Computed values

Ce2N2Te (I4/mmm); DFT (r2SCAN); theoretical band gap 0.80 eV
Rb2MgGeSe4 (C2); r2SCAN+rVV10; E_form -1.12 eV per atom
Rh2NbIn (Fm-3m); a learned potential, harmonic, on a structure that the potential relaxed and DFT didn't; lowest Γ-point optical phonon frequency from a machine-learned potential (negative if imaginary) 78 cm^-1; highest zone-centre mode wavenumber from an ML force field neglecting LO/TO splitting 188 cm^-1; lowest vibrational wavenumber among modes that double the unit cell (machine-learned force field, negative when imaginary) 29 cm^-1; most negative phonon frequency (MLIP, 0 if no imaginary modes) -60 cm^-1; phonon ω_max (MLIP) 207 cm^-1
LaCd2SbO6 (R3); a calculation of effective masses (r2SCAN on HSE06's structure, without spin-orbit coupling); mean hole effective mass mh* 4.16 m0; electron density-of-states effective mass 0.34 m0; electron effective mass in the lightest direction 0.33 m0; maximum directional electron effective mass 0.36 m0; energy separation to the next conduction band at the CBM 2.88 eV; density of states effective mass of holes mdh 13.26 m0
MgCd(SCN)4 (P21); DFT (r2SCAN); E_form -0.08 eV per atom
Cs3Ag2Ge2Cl9 (Cm); DFT (r2SCAN); effective mass of electrons 0.50 m0
LiPdAlSi (F-43m); DFT (PBE); crystallographic density Dx 5.01 g/cc; energy above the lowest-energy combination of other phases 117 meV per atom; cohesive energy (E_coh) 3.76 eV per atom; density of states at the Fermi level 0.24 per eV per atom
SrMgGe2O6 (R3); a calculation of effective masses (r2SCAN on HSE06's structure, without spin-orbit coupling); mean hole effective mass mh* 4.12 m0; electron density-of-states effective mass 0.36 m0; electron effective mass in the lightest direction 0.33 m0; maximum directional electron effective mass 0.45 m0; energy separation to the next conduction band at the CBM 3.12 eV; density of states effective mass of holes mdh 14.22 m0
CaTlP (P4/nmm); r2SCAN+rVV10; crystallographic density Dx 5.76 g/cc; energy above the lowest-energy combination of other phases 99 meV per atom; cohesive energy (E_coh) 3.46 eV per atom; density of states at the Fermi level 0.24 per eV per atom
Zn2PCl (P-4m2); r2SCAN+rVV10; crystallographic density Dx 3.84 g/cc; cohesive energy (E_coh) 2.72 eV per atom
CaPbI4 (Pmma); hybrid DFT (HSE06); theoretical direct band gap 2.44 eV
Rb2Zn(N3)4 (Pca21); DFT (r2SCAN); theoretical band gap 4.30 eV